{"compound": "CoRh2", "space_group": "Pnma", "method": "r²SCAN", "largest site-resolved magnetic moment [μB]": 2.23, "net magnetization [T]": 0.97, "abs(P(EF)) [%]": 23, "FM stabilisation energy against the most favourable competing order [meV per magnetic atom]": 38}
{"compound": "W3C2", "space_group": "Amm2", "method": "r²SCAN", "average volume per atom [A^3/atom]": 12}
{"compound": "Mn5SiO12", "space_group": "P-1", "system": "(010) surface", "method": "r²SCAN+U", "surface energy [J m⁻²]": 1.5}
{"compound": "Na10Ni7Al12O36", "space_group": "C2/m", "method": "r²SCAN", "computed direct band gap [eV]": 1.57}